Simulation summary

At the PET-MAD-S 1.6 (machine-learned potential) level, VTaGe$_{4}$ (C2/m, no. 12) (at a pressure of 10 GPa) shows a lowest optical phonon at the zone centre (negative if imaginary) of 142.0 cm⁻¹.